Simulation summary

hydroxyl-covered monoclinic ZrO2(-111) with a bridging OH density of 4.5 × 10¹⁴ cm⁻², surface Zr atom (bonded to 6 O, and to O of the adsorbate; 1.6 Å below the adsorbate-free surface's top heavy atom; one of 2 alike) beside intact adsorbed HCOOH, coverage 0.75 per nm² | PBEsol ΔSCF on r²SCAN+rVV10 geometries (remark: its lab check passed, but had no case like this; its calibration, in a metal, may not carry over; at best metastable, as a reacted form is lower; a bond of the surface opens; less sure for a transition metal in a compound) | zirconium 3d5/2 ionisation energy referred to the adsorbate-free surface's vacuum level after calibration against a single measured line 185.99 eV